DFT results

At the ωB97X-D3(BJ) level, gaseous Ni(CH3O)(NO) (remark: spin-contaminated) shows a magnitude of the dipole moment of 0.33 D.
At the ωB97X-D3(BJ) level, gaseous SiI2(CH3)2 shows a magnitude of the dipole moment of 2.39 D.